r2SCAN run on InCu2Sn4 in No. 166 finished: V/N = 23 Å3/atom
r2SCAN run on MoNb6Pd in I4/mmm finished: electrical resistivity at 300 K = 23 μΩ cm
PBEsol+DMFT run on Fe3Si in No. 225, uniaxial strain ∥ [001]: -2.4%, transverse dimensions constant finished: calculated band gap = 0.0 eV [experiment: unstrained Fe3Si (Fm-3m): band gap = 0 eV (metallic, no gap)]
HSE06 run on In4AsSb3 in No. 25, (001) biaxial strain, ε_∥ = +2%, ε_⊥ = 0 finished: energy relative to the unstrained structure = 8.040 meV/atom, mean in-plane normal stress in the tension-positive convention = 1.711 GPa
MACE-MPA-0 (machine-learned potential) run on CdZnIn4O8 in No. 160 finished: elastic stiffness coefficient c44 = 36.18 GPa, polycrystalline Poisson's ratio ν (Hill average) = 0.352, v_L (polycrystal) = 5.361 km s⁻¹, S-wave velocity of the polycrystalline material = 2.563 km s⁻¹, θ_D from the mean sound velocity = 357.5 K
DD-r2SCANH run on Cs2CaMgI2Br4 in No. 139 finished: calculated band gap = 6.1 eV
PBEsol run on SnPb3C2Ge2 in Pmm2, +0.8% biaxial strain in the (001) plane finished: lowest ω_opt(Γ) (< 0 if imaginary) = 27.10 1/cm
AM05 run on Mg2CdO3 in No. 164 finished: calculated smallest valence-to-conduction band gap at the same k-point = 2.108 eV